DFT results

rev-vdW-DF2 run on SiH3I adsorbed on Si-terminated ZrSi2(021) (axes c < a < b) finished: nearest surface Zr distance from adsorbate Si = 3.17 Å, nearest surface Zr distance from adsorbate H = 2.06 Å, length of the longest Si-H bond within the adsorbed species = 1.54 Å, d_Si–I of the adsorbed species = 2.51 Å
r2SCAN+rVV10 run on SiH2/hydroxylated m-ZrO2(-111), bridging OH density 4.5 nm⁻², undissociated, 0.75 molecules/nm² (remark: a bond of the surface opens) finished: minimum Si-Zr distance between adsorbate Si and surface Zr = 2.80 Å, minimum Si-O distance between adsorbate Si and surface O = 1.79 Å, largest change in Si-H bond length on adsorption = -0.021 Å